formula, space group, case, method, result
TaWC(11-20) surface, P3m1, slab thickness = 7.7 Å, GGA-PBEsol, electronic density of states near the Fermi level (within about 0.2 eV) 0.720 states/eV per atom
WZ AlAs, -, -, r²SCAN, lattice parameter a 4.006 angstrom; lattice parameter c 6.583 angstrom
HfTaCN, P1, "Zr substituting for Hf (site 2 of 3), 1 in 6", GGA-PBEsol, ΔE_sub 0.02 eV
CrNbO4, I-4m2, -, LDA, electronic density of states near the Fermi level (within about 0.2 eV) 0.144 states/eV per atom; spin polarization ratio near the Fermi energy 69.05 %; highest spin moment of any atom 2.679 μB
Ba3TaTi2O9, Cmmm, "neutral vacancy on the barium sublattice (V_Ba) (site 1 of 2), supercell size: 30 atoms, reference: pure elements", PET-OMAD-S (machine-learned potential), formation energy 3.72 eV
In2GaAsSb2(11-20) surface, P3m1, slab thickness = 6.7 Å, HSE06, valence band maximum below the vacuum level 5.13 eV
Ru2NbVO8, Immm, -, GGA-PBEsol, magnetization M 0.09 μB per atom
Ti3Se4Te2, P-3m1, "substitutional arsenic on the tellurium site (As_Te), site fraction 1/8", PBE+D3(BJ), "lattice parameter a 3.526 angstrom; lattice parameter c 18.15 angstrom; doped-site bond distance d_avg, averaged over the 3 nearest neighbours 2.528 angstrom; per-atom volume change ΔV/V0 -1.142 %"